{"compound": "ScZrS3", "space_group": "P-6c2", "method": "mBEEF", "ΔE_f [eV/atom]": -1.88}
{"compound": "monoclinic Cd1 Hg2 S2 Se1", "space_group": "C2", "system": "neutral Hg_i center, 24-atom supercell", "method": "r2SCAN+D3(BJ)", "maximum change in position of a host atom [Å]": 1.397}
{"compound": "(100)-oriented tetragonal Al1 As1 In2 Sb2 surface", "space_group": "I-4m2", "system": "4.4 Å thick layer", "method": "HSE06 hybrid DFT", "CBM depth below vacuum [eV]": 3.69}
{"compound": "orthorhombic Ga1 In1 O2 Ti6", "space_group": "Amm2", "method": "SG4", "remark": "doubtful: it includes the strain energy of another functional's geometry", "mixing energy relative to Ti3GaO and Ti3InO in the Cmcm structure [meV per atom]": 9.158}
{"compound": "orthorhombic In1 N4 Sc3", "space_group": "Cmmm", "method": "r2SCAN-L", "calculated largest gap near E_F [eV]": 0.934, "calculated energy of the lowest unoccupied state relative to the highest occupied state [eV]": 0.934}
{"compound": "orthorhombic Ir1 Li1 Sn4", "space_group": "Fmmm", "system": "Au_Li center, substitution level 1/4", "method": "PET-OMAD-S (machine-learned potential)", "ΔE_sub [eV]": 1.12}
{"compound": "rhombohedral N5 Nb1 Ti3 Zr1", "space_group": "R3m", "system": "neutral V_N center (site 2 of 5), 40-atom cell, μ_i = μ_i(pure element)", "method": "PET-OMAD-S (machine-learned potential)", "ΔE_f [eV]": 2.90}
{"compound": "tetragonal Ge3 Ru1 Sr1", "space_group": "I4mm", "method": "MACE-MPA-0 (machine-learned potential)", "G_H [GPa]": 30.00, "Hill-averaged Young's modulus [GPa]": 79.71, "C11 [GPa]": 105.0, "C12 [GPa]": 46.41, "C13 [GPa]": 65.84, "C33 [GPa]": 155.2}